TaSi2 (P6_222), Na_{Si} defect, chemical-potential range limited by precipitation of the pure elements or by vacancies forming spontaneously, without other compounds as competing phases | r²SCAN (remark: not checked against measurements) | solution energy of Na under Ta-rich conditions, relative to bulk Na 2.39 eV | solution energy of Na under Si-rich conditions, relative to bulk Na 3.08 eV
SiH3Cl* dissociation into SiH3* and Cl* on Si-terminated C54 TiSi2(111) with 8.8 Si adatoms per nm², lateral cell area: 1.36 nm² | harmonic transition-state theory on rev-vdW-DF2 (remark: this method missed its lab check on clean surfaces' barriers) | log10(kf/s⁻¹) at 200 °C 5.2 | log10(kf/s⁻¹) at 300 °C 6.2 | log10(kf/s⁻¹) at 400 °C 7.0 | log10 kb (s⁻¹ per site, unit coverages) at 300 °C 2.4 | base-10 logarithm of the reactive sticking coefficient at 300 °C -6.2
N on O's site in amorphous Ga-Zn oxide (Ga:Zn = 2:1), at an O site originally bonded to Ga at 1.89 Å, Ga at 1.93 Å, Ga at 1.96 Å, Fermi level at the conduction band minimum, against ½N2 and ½O2 | HISS (remark: a learned potential made the glass; not checked against measurements, and a related check on crystals missed; one site in one model; includes a lasting rearrangement of the glass) | E_form, charge state +1 6.72 eV | E_form, charge state -1 2.74 eV
bare β-Ga2O3(010), reaction MoO2Cl2 → MoO2Cl* + Cl* (dissociative adsorption), 1.37 nm² cell | r2SCAN+rVV10 | interatomic distance of the newly created Mo-O bond in the reaction product 1.80 Å | interatomic distance of the newly created Cl-Ga bond in the reaction product 2.26 Å
Al3Sc (Pm-3m), F bound to the Sc vacancy, F coordinated by 3 Al | r2SCAN+rVV10 on rescaled r2SCAN geometries (remark: not checked against measurements) | binding energy Eb between the vacancy and the F interstitial (zero-point vibrations omitted, positive if binding is favourable) 0.93 eV | trapping energy of interstitial fluorine at the vacancy (positive if trapping is favourable, including r2SCAN zero-point energy) 0.93 eV
4H-SiC(0001) with a monolayer of H (one on each outermost Si atom), etch step (*C)2SiF2 + HF(g) → (*C)SiF3 + *CH (HF breaking the Si-C back bond; once the site has reacted with 1 HF), 0.98 nm² slab model | rev-vdW-DF2//r2SCAN+rVV10 (remark: r2SCAN+rVV10 missed its lab check on barriers; on the hexagonally stacked one of this polytype's two terraces) | reaction barrier measured from the adsorbed initial state 2.06 eV | energy of the transition state with respect to the infinitely separated reactants 1.86 eV
Cu2O(100) with 5.6 bridging OH/nm² (model of native copper oxide), reaction O-H* + CoCp(CO)2 → O-Co(CO)2* + CpH (CoCp(CO)2 = dicarbonyl(cyclopentadienyl)cobalt), supercell area 1.43 nm², p_gas = 10 Pa | transition-state theory on rev-vdW-DF2//r2SCAN+rVV10 (remark: this method missed its lab check on sticking probabilities; a structure isn't fully relaxed; its electronic state is in doubt; with estimated vibrations) | log10 of net reaction events per site per second at 150 °C, disregarding competing reactions -12.2 | log10 of net reaction events per site per second at 250 °C, disregarding competing reactions -10.1 | log10 of net reaction events per site per second at 350 °C, disregarding competing reactions -8.6 | log10 of net reaction events per site per second at 450 °C, disregarding competing reactions -7.6
clean W(110), reaction [S]* + Hf(NMe2)4 → NMe2* + [S]Hf(NMe2)3* (Hf(NMe2)4 = tetrakis(dimethylamido)hafnium) at a full inhibitor layer of benzenethiol (bound by PhSH → C6H5* + S* + ½ H2; 2.0 per nm²), supercell area 1.48 nm², p_gas = 10 Pa | transition-state theory on rev-vdW-DF2//r2SCAN+rVV10 (remark: not checked against measurements; an unconfirmed saddle; with estimated vibrations) | log10 k_fwd (k_fwd in s⁻¹, adsorbed reactant) at 250 °C -7.5